Task: estimate the GGA-PBEsol result for the band of the antisymmetric deformation of SiH3 bonded to Ge (mixed with the antisymmetric deformation of SiH3 bonded to Si; 2 modes per cell) at the reacting site after the step Si2H6(g) → SiH3* + SiH3* (at the two atoms of one dimer (bare Si and bare Ge)) on Si(001)-(2×1) surface terminated with hydrogen except at the reaction site (cell covering 2.4 square nanometres) (remark: not checked against measurements; the product may have lower forms; rough, from few k-points).
Answer: infrared band strength per cell, summed over the two in-plane axes 54 km/mol

Task: estimate the ωB97M-V/SMD//B3LYP-D4 result for the first transition state in the aqueous cleavage of the Si-N bond of Si(OH)3-NH2 (a cluster model of silicon nitride) by NH2OH (by its O) (3 further explicit waters, etchant at 1 mol/L, associative path; at this point: Si-O forms).
Answer: Si–N(leaving group) Wiberg bond index 0.46, IAO charge on the central Si atom 1.82 e, leaving-nitrogen IAO charge -0.77 e and Si-O Wiberg bond order (forming bond) 0.21

Q: What does ωB97X-D3(BJ) give for gaseous ZnCl(NiPr2)⁺ (doublet, cation of: chloro(diisopropylamido)zinc)?
A: The net Hirshfeld charge on the Zn atom is 0.62 e, the net Hirshfeld charge on the Cl atom is -0.21 e, the Hirshfeld charge on the diisopropylamido ligand is 0.59 e, the spin population (Hirshfeld) of the zinc atom is 0.04, the spin population (Hirshfeld) of the chlorine atom is 0.00 and the Hirshfeld spin population on the diisopropylamido ligand is 0.96.

Q: What does DD-RSH-CAM give for a substitutional Ir dopant (IrGe) in Ge-I (remark: an unsure finite-size correction; spin-orbit coupling matters here, and is left out; less sure for a partly filled d or f shell; a charge may not be stable; this method missed its lab check)?
A: The E(0/+) - E_VBM is 0.10 eV and the E_CBM - E(0/+) is 0.61 eV.

Q: What does optB88-vdW//rev-vdW-DF2 give for Al–ligand bond cleavage in Al(N(CH3)2)* to give Al* + N(CH3)2* on W(110) (remark: the same calculation in rev-vdW-DF2 missed its lab check)?
A: The activation barrier relative to the adsorbed reactant is 0.54 eV.

Q: What does transition-state theory on optB88-vdW//r²SCAN+rVV10 give for the reaction HfCp(NMe2)3 → Hf(C5H5)(NMe2)2* + NMe2* (with further changes of bonds; HfCp(NMe2)3 = (cyclopentadienyl)tris(dimethylamido)hafnium) on Cu2O(100) surface bearing 5.6 bridging OH groups per nm², representing the native oxide of copper (surface cell area 1.43 nm², p = 10 Pa) (remark: r2SCAN+rVV10 missed its lab check on sticking probabilities; a lower path may exist; other bonds change too; the product can fall back, so it assumes a further step that takes 1 s; with estimated vibrations)?
A: The log10 of net reaction events per site per second at 150 °C, disregarding competing reactions is 1.6, the log10 of net reaction events per site per second at 250 °C, disregarding competing reactions is 0.5, the log10 of net reaction events per site per second at 350 °C, disregarding competing reactions is -0.9 and the log10 of net reaction events per site per second at 450 °C, disregarding competing reactions is -3.0.

Q: What does PBEsol on rescaled r²SCAN geometries give for a free-standing [100] nanowire (d = 0.48 nm) of Al1 Ru1 [Pm-3m, cubic] (4 atoms per unit cell, composition Al2Ru2, T = 300 K, transport along the wire axis) (remark: not checked against measurements)?
A: The ballistic electrical conductance for a chemical potential shift of -0.2 eV is 4.97 G₀, the ballistic electrical conductance for a chemical potential shift of -0.1 eV is 4.16 G₀, the ballistic electrical conductance for a chemical potential shift of +0.1 eV is 3.20 G₀ and the ballistic electrical conductance for a chemical potential shift of +0.2 eV is 3.01 G₀.

Q: What does transition-state theory with Eckart tunneling on ωB97M-V//ωB97X-D3(BJ) give for the gas-phase ligand exchange IrF6 + Al(C2H5)3 → Ir(C2H5)F5 + Al(C2H5)2F (remark: not checked against measurements; in ωB97M-V at 300 °C it's limited by collisions, so only an upper bound; overstated, as the saddle lies below the reactants; the pair may be trapped as a complex; strong spin-orbit coupling is left out)?
A: The base-10 logarithm of the limiting high-pressure rate constant k∞ in cm³ molecule⁻¹ s⁻¹ at 100 °C is -9.6, the base-10 logarithm of the limiting high-pressure rate constant k∞ in cm³ molecule⁻¹ s⁻¹ at 200 °C is -9.6, the base-10 logarithm of the limiting high-pressure rate constant k∞ in cm³ molecule⁻¹ s⁻¹ at 300 °C is -9.5 and the base-10 logarithm of the limiting high-pressure rate constant k∞ in cm³ molecule⁻¹ s⁻¹ at 400 °C is -9.5.

Q: What does ωB97M-V//ωB97X-D3(BJ) give for gaseous Ru(dmpd)⁻ (triplet, anion of: (2,4-dimethylpentadienyl)ruthenium)?
A: The ΔE_elec (quintet − triplet) is 0.40 eV.

Task: estimate the PBEsol ΔSCF on r²SCAN geometries result for an O atom (bonded to 3 Hf at 2.06 to 2.14 Å; 5.4 Å into the monoclinic HfO2(001) from the electrode's outer plane) in a stack of monoclinic HfO2(001) between TaC(001) electrodes (remark: atoms' shifts narrowly missed their lab check; one small model of the interface; the oxide's binding energies are probably too high).
Answer: O 1s binding energy relative to the Fermi level, calibrated to one measured line 531.29 eV

Q: What does ωB97M-V//r²SCAN+rVV10 give for an inhibitor layer of aniline (bound by aniline + OH* → C6H6N* + H2O) on hydroxylated (0001) surface of hexagonal La2O3 with 10.0 OH groups per nm² (cell footprint 1.20 nm²) (remark: r2SCAN+rVV10 missed its lab check on layers' densities and losses; sensitive to the site; the slab has a lower form)?
A: The reaction energy per molecule for raising the grafting density from 0 to 0.8 nm⁻² is 0.16 eV, the reaction energy per molecule for raising the grafting density from 0.8 to 1.7 nm⁻² is 0.27 eV and the reaction energy per molecule for raising the grafting density from 1.7 to 2.5 nm⁻² is 0.28 eV.

Task: estimate the rev-vdW-DF2 result for Ni-doped Pd(111) (one substitutional Ni in the topmost layer) (remark: magnetic, but relaxed without spin).
Answer: h_Ni above the clean-surface top atomic plane -0.20 Å, distance of Ni from the ideal lattice position 0.20 Å, minimum Ni–Pd interatomic distance 2.60 Å, q_Bader(Ni) 0.23 e and maximum displacement of the host atoms 0.04 Å

Task: estimate the LAK result for Cl on the O site of an amorphous HfO2 film stacked between Pt(111) electrodes (N = 9.9×10¹³ cm⁻², 2.1 Å from the electrode's outermost plane at interface 1, site with 2 Hf and 1 Pt bonds) (remark: one site in one model; includes another atom's leaving its site; includes a wider rearrangement of the stack; run without spin; not checked against measurements).
Answer: formation energy with EF at the electrode Fermi level, relative to Cl2 and O2 molecules 2.28 eV

Q: What does r²SCAN+rVV10 give for bis(ethylcyclopentadienyl)ruthenium adsorbed on a full inhibitor layer of (dimethylamino)trimethylsilane (bound by SiMe3(NMe2) + H* → SiC3H9* + C2H7N; 3.4 per nm²) on amorphous InGaZnO4 with 6.9 OH per nm² (1.16 nm² cell) (remark: crowded by its periodic images; one patch of a glass that a learned potential made; the slab has a lower form)?
A: The nearest-neighbour distance from the molecule's Ru to inhibitor H is 3.16 Å, the precursor Ru height above the top non-hydrogen atom of the undisturbed layer is 3.4 Å and the total Bader charge of the adsorbed molecule is 0.01 e.

Q: What does ωB97M-V//ωB97X-D3(BJ) give for the gas-phase dissociative electron attachment e⁻ + TaCpCl4 → TaCl4 + Cp⁻ (remark: not checked against measurements)?
A: The minimum energy thermochemically required for the reaction at 0 K is 1.09 eV.

Task: estimate the ωB97M-V//ωB97X-D3(BJ) result for the gas-phase dissociation InMe2(nPr)⁻ → InMe(nPr)⁻ + CH3 (remark: not checked against measurements).
Answer: dissociation energy at 0 K 1.74 eV